TaNb$_6$ (space group I4/mmm, #139), neutral Ta-on-Nb antisite (Ta$_\text{Nb}$) (site 2 of 3), 35-site supercell | DFT-HSE06 | density of states within about 0.4 eV of the Fermi level 1.179 states/eV per atom
PdCuAg$_3$Au$_3$ (space group C2, #5) | DFT-r2SCAN | density of states within about 0.4 eV of the Fermi level 0.308 states/eV per atom | energy of mixing from PdCuAu6 and PdCuAg6 in the I4/mmm structure -44.99 meV/atom
AgPdAl$_3$ (space group P3m1, #156) | DFT (LDA) | density of states within about 0.4 eV of the Fermi level 0.204 states/eV per atom
MgAu$_8$Al$_2$ (space group P-1, #2) | TM | density of states within about 0.4 eV of the Fermi level 0.246 states/eV per atom
AgNi2Pd2Sn (space group Imm2) | GAM | density of states within about 0.4 eV of the Fermi level 1.073 states/eV per atom
Ti$_3$CrN$_4$ (space group Pmmm, #47), substitutional Mn impurity at the Ti site (Mn$_\text{Ti}$) (site 2 of 2), 1 out of 12 | DFT-PBEsol | density of states within about 0.4 eV of the Fermi level 0.461 states/eV per atom | spin polarisation near the Fermi level 4.71 % | net spin moment of the cell 10.71 μB | largest spin moment on one atom 2.668 μB
Sc$_2$MoSi$_2$ (space group P4/mbm, #127) | DFT-r2SCAN | density of states within about 0.4 eV of the Fermi level 0.567 states/eV per atom
AuCuNi$_3$Sn$_2$ (space group P1, #1) | DFT-r2SCAN | density of states within about 0.4 eV of the Fermi level 0.634 states/eV per atom
CoPt$_2$Si$_3$ (space group P2$_1$/m, #11) | DFT-r2SCAN | density of states within about 0.4 eV of the Fermi level 0.251 states/eV per atom
Ba2IrCu (space group R3m), neutral Cu-on-Ir antisite, 28-atom cell | DFT-PBEsol | density of states within about 0.4 eV of the Fermi level 0.705 states/eV per atom
CsCl-type RhIn, substitutional Zr impurity at the In site (Zr$_\text{In}$), 6.25% Zr doping | DFT-r2SCAN | density of states within about 0.4 eV of the Fermi level 0.494 states/eV per atom
Mg$_3$NiIn$_3$Ge$_2$ (space group P31m, #157), neutral Ge-on-Mg antisite (Ge$_\text{Mg}$), 27-site supercell | GAM | density of states within about 0.4 eV of the Fermi level 0.365 states/eV per atom
Cu3Au-type CrPt$_3$, substitutional Co impurity at the Cr site (Co$_\text{Cr}$), 1 out of 8 | SCAN+rVV10 (remark: doubtful: the run may have ended in a false, metastable or unconverged electronic or spin state) | density of states within about 0.4 eV of the Fermi level 1.090 states/eV per atom | spin polarisation near the Fermi level 31.75 % | net spin moment of the cell 25.72 μB | largest spin moment on one atom 3.191 μB
BaCu$_2$Si (space group R-3m, #166) | r2SCAN+rVV10 | density of states within about 0.4 eV of the Fermi level 0.407 states/eV per atom
Pt$_7$In (space group Fm-3m, #225), substitutional Hg impurity at the In site (Hg$_\text{In}$), 1 out of 4 | DFT-r2SCAN | density of states within about 0.4 eV of the Fermi level 0.978 states/eV per atom
Sr$_3$Al$_2$SnO$_9$ (space group P-3m1, #164) | DFT-PBEsol | density of states within about 0.4 eV of the Fermi level 0.582 states/eV per atom
CsCl-type RuSi (space group Pm-3m) | r2SCAN+SOC | density of states within about 0.4 eV of the Fermi level 0.131 states/eV per atom
Au$_4$In$_2$Sb (space group P2$_1$/m, #11) | DFT-r2SCAN | density of states within about 0.4 eV of the Fermi level 0.386 states/eV per atom
HfTiTaPd (space group P4mm, #99) | DFT-HSE06 | density of states within about 0.4 eV of the Fermi level 0.695 states/eV per atom
orthorhombic MnAl$_6$, substitutional Li impurity at the Al site (Li$_\text{Al}$) (site 1 of 3), 1 out of 24 | r2SCAN+rVV10 | density of states within about 0.4 eV of the Fermi level 0.384 states/eV per atom
Pd$_3$In$_7$ (space group Im-3m, #229) | AM05 | density of states within about 0.4 eV of the Fermi level 0.233 states/eV per atom
Zr$_6$BI$_{12}$ (space group R-3, #148), substitutional Pb impurity at the Zr site (Pb$_\text{Zr}$), 1 out of 12 | DFT-r2SCAN (remark: doubtful: the average over energy may be far from the value at the Fermi level itself, and can even change the other way) | density of states within about 0.4 eV of the Fermi level 0.100 states/eV per atom
ordered PtSSe$_{0.75}$Te$_{0.25}$ (space group P3m1, #156), neutral interstitial H atom (H$_\text{i}$), 36-site supercell | DFT-r2SCAN | density of states within about 0.4 eV of the Fermi level 0.228 states/eV per atom
Ba$_3$Pt$_7$Pd$_2$ (space group C2/m, #12), neutral Ba self-interstitial (Ba$_\text{i}$), 36-site supercell | DFT-r2SCAN | density of states within about 0.4 eV of the Fermi level 0.469 states/eV per atom